Simulation summary

With r2SCAN+rVV10, we obtain for a film of Im-3m W(110) on Cmcm ZrSi2(010) a separation work of 5.00 J/m^2, a shortest interatomic distance across the interface of 2.49 Å and a ΔΦ (W relative to ZrSi2) of -0.36 eV.
Calculations on a film of P21/c Pd7Se2(10-1) on Fm-3m TiC(100) with r2SCAN+rVV10 yield a separation work of 2.49 J/m^2, a shortest interatomic distance across the interface of 2.03 Å and a ΔΦ (Pd7Se2 relative to TiC) of 0.40 eV.
Calculations on a film of Ccce AuSn4(010) on Pm-3m NdCd(111) with r2SCAN+rVV10 yield a separation work of 2.12 J/m^2, a shortest interatomic distance across the interface of 2.82 Å and a ΔΦ (AuSn4 relative to NdCd) of 1.73 eV.
Calculations on a film of Fd-3m C(100) on P42/nmc ZrO2(001) with r2SCAN+rVV10 yield a separation work of 2.91 J/m^2, a shortest interatomic distance across the interface of 1.42 Å and an interface dipole Δ of 1.27 eV.